crystal & symmetry & theory & ε∞ & real part of the refractive index & optical anisotropy Δn & normal-incidence reflectance below the band gap & electronic polarizability volume [Å³ per formula unit] \\
\hline
MgMn4O8 & Pc & HSE06 & 4.88 & 2.21 & 0.194 & 0.142 & 19.3 \\